- Co<sub>3</sub>Ni<sub>3</sub>Ta<sub>2</sub> (space group Pmmm, No. 47): r²SCAN with spin–orbit coupling m<sub>orb</sub>(Ta) for M ∥ c -0.006 μ_B, orbital moment of Ta for a-axis magnetisation -0.006 μ_B
- Cu<sub>2</sub>RhSc<sub>4</sub>Zn (space group R-3m, No. 166): r2SCAN interband imaginary permittivity ε″ at 0.5 eV 99, interband imaginary permittivity ε″ at 0.75 eV 34, interband imaginary permittivity ε″ at 1 eV 17, interband imaginary permittivity ε″ at 1.25 eV 13, interband imaginary permittivity ε″ at 1.5 eV 10, interband imaginary permittivity ε″ at 2 eV 9.8